FeNiAu2 (P4mm, #99), Ag_Ni, substituted fraction x = 1/8 / PBEsol / lattice constant a: 2.764 Å / lattice constant c: 7.469 Å / mean distance from the doped site to its 12 nearest neighbours: 2.723 Å / change in volume per atom: 1.516 %
ZrRuAu2 (P4/mmm), neutral Au-on-Zr antisite, 32-atom cell / PBEsol (remark: doubtful) / density of states within about 0.4 eV of the Fermi level: 0.412 states/eV per atom
ordered Hf0.375Zr0.625N (P-1, #2) / r2SCAN / lattice constant a: 3.226 Å / lattice constant b: 5.604 Å / lattice constant c: 10.68 Å
WMoRuRh (Pmmm, #47) / PBEsol / density of states within about 0.4 eV of the Fermi level: 0.777 states/eV per atom